- Mg₃HgZnSe₅ (R3m, no. 160): vdW-DF-C09 hole mass (harmonic mean over directions) 0.311 m_e